Computed values

With RPBE//r²SCAN+rVV10, we obtain for the reaction Si2H5* → SiH2* + SiH3* (decomposition of an adsorbed fragment; the group's SiH3 moves to a surface Ge atom that is bonded to its site, and its Si atom bonds to a surface Ge atom that is bonded to its site) at neighbouring atoms of two dimers in one row (Ge-Si2H5 and Ge-H) on otherwise clean Ge(001)-2×1 (2.56 nm² cell) (remark: r2SCAN+rVV10 missed its lab check on barriers; a state with two lone dangling bonds may have a lower, spin-polarized form) an energy barrier of 0.62 eV and a reverse barrier of 0.37 eV. With HSE06-D3(BJ)//r²SCAN+rVV10, we obtain for the etch step (*O)SiF3 + CH3F(g) → *OCH3 + SiF4(g) (CH3F breaking the last Si-O back bond; once the site has reacted with 1 HF) on α-quartz SiO2(0001) slab at a geminal hydroxyl coverage of 9.7 OH/nm² (periodic slab with a lateral area of 1.44 nm²) (remark: r2SCAN+rVV10 missed its lab check on barriers; other bonds change too) an activation energy from the adsorbed state of 4.34 eV, a transition-state energy relative to the separated reactants of 3.99 eV and an activation energy of the reverse reaction starting from the adsorbed products of 3.89 eV.